Calculated properties

r2SCAN ΔSCF on r2SCAN+rVV10 geometries run on Ir(111) slab with a p(2×2) array of O adatoms in threefold fcc positions (¼ monolayer), surface Ir atom (bonded to 9 Ir, and to Cl of the adsorbate; 1.2 Å below the adsorbate-free surface's top heavy atom; one of 3 alike) beside reacted SiMe2Cl2 (split into C2H6ClSi (on Ir and O) and Cl (on Ir)), coverage 0.98 × 10¹⁴ cm⁻² (remark: its lab check passed, but had no case like this; other products may be lower) finished: core-level Ir 4f7/2 binding energy (from the Fermi level, calibrated to one measured line) = 60.43 eV, core-level Ir 4f7/2 binding-energy shift (relative to the substrate's own line) = -0.38 eV, initial-state part of the Ir 4f7/2 shift (relative to the substrate's own line) = -0.42 eV, final-state (screening) part of the Ir 4f7/2 shift (relative to the substrate's own line) = 0.04 eV